Computed values

- Ta₅S₈ [C2/m]: r2SCAN average DOS within approximately ±0.4 eV of the Fermi level 0.493 states/eV per atom
- VTiW₂O₈ [Pmm2], neutral O vacancy (next to 1 V and 2 W), supercell size: 24 atoms: r2SCAN (remark: doubtful) average DOS within approximately ±0.4 eV of the Fermi level 0.307 states/eV per atom, near-EF spin polarization 64.48 %, total spin moment per cell 5.992 μ_B
- Al₅IrNi₂Co₂ [C2/m]: MS2 average DOS within approximately ±0.4 eV of the Fermi level 0.457 states/eV per atom
- SnZnSeTe [Cm], neutral Te vacancy, 36-atom cell: rVV10 average DOS within approximately ±0.4 eV of the Fermi level 0.101 states/eV per atom